Simulation summary

ordered Mg₀.₇₅Zn₀.₂₅Se₀.₅S₀.₅ in Cmm2, 1 + 1 superlattice by evGW@r2SCAN => onset of strong absorption (10 per μm) 5.410 eV, reflectance at 589 nm 11.91 %, refractive index at 589 nm 2.054, extinction coefficient at 589 nm 0.000, refractive index at 193 nm 2.814, extinction coefficient at 193 nm 0.559